Calculated properties

Crystal & Symmetry & System & Functional & Result \\
\hline
Mn$_{5}$CuSb$_{3}$ & #129 & - & r2SCAN meta-GGA & weighted surface energy of the Wulff shape 0.62 J m-2; fraction of the Wulff shape covered by the predominant {hkl} family 52 %; degree of elongation of the equilibrium particle shape 1 \\
CsTi$_{24}$Ta$_{6}$Ga$_{9}$C$_{18}$O$_{6}$ & #189 & - & r2SCAN meta-GGA & weighted surface energy of the Wulff shape 0.63 J m-2; fraction of the Wulff shape covered by the predominant {hkl} family 76 %; Wulff shape flatness 5.82; degree of elongation of the equilibrium particle shape 1; sphericity of the equilibrium crystal shape 0.56; energy of formation for a particle 5 nanometres in size -1.091 eV/atom \\
ZrSn$_{3}$O$_{8}$ & #18 & - & r2SCAN meta-GGA & weighted surface energy of the Wulff shape 1.49 J m-2; fraction of the Wulff shape covered by the predominant {hkl} family 50 %; Wulff shape flatness 1.11; degree of elongation of the equilibrium particle shape 1.01; sphericity of the equilibrium crystal shape 0.94; energy of formation for a particle 5 nanometres in size -2.156 eV/atom \\
Sc$_{6}$GaN$_{6}$ & #139 & - & r2SCAN meta-GGA & weighted surface energy of the Wulff shape 0.67 J m-2; fraction of the Wulff shape covered by the predominant {hkl} family 64 %; Wulff shape flatness 3.76; degree of elongation of the equilibrium particle shape 1; sphericity of the equilibrium crystal shape 0.67; energy of formation for a particle 5 nanometres in size -1.816 eV/atom \\
Hg$_{2}$ZnMnTe$_{4}$ & #121 & face: (0 0 1) & r²SCAN+rVV10 & weighted surface energy of the Wulff shape 0.34 J m-2; fraction of the Wulff shape covered by the predominant {hkl} family 47 %; Wulff shape flatness 1.32; degree of elongation of the equilibrium particle shape 1; sphericity of the equilibrium crystal shape 0.90; energy of formation for a particle 5 nanometres in size -0.251 eV/atom \\
Fe$_{3}$Hg & #132 & - & r2SCAN meta-GGA & weighted surface energy of the Wulff shape 0.89 J m-2; fraction of the Wulff shape covered by the predominant {hkl} family 68 %; Wulff shape flatness 1; degree of elongation of the equilibrium particle shape 1.57; sphericity of the equilibrium crystal shape 0.86; energy of formation for a particle 5 nanometres in size 0.344 eV/atom \\
rutile CrO2 & P42/mnm & - & r2SCAN meta-GGA & weighted surface energy of the Wulff shape 1.13 J m-2; fraction of the Wulff shape covered by the predominant {hkl} family 45 %; Wulff shape flatness 1; degree of elongation of the equilibrium particle shape 1.19; sphericity of the equilibrium crystal shape 0.93; energy of formation for a particle 5 nanometres in size -2.099 eV/atom \\
CmC$_{2}$ & #63 & - & r2SCAN meta-GGA & weighted surface energy of the Wulff shape 1.18 J m-2; Wulff shape flatness 1.25; degree of elongation of the equilibrium particle shape 1.18; sphericity of the equilibrium crystal shape 0.89; energy of formation for a particle 5 nanometres in size -0.045 eV/atom \\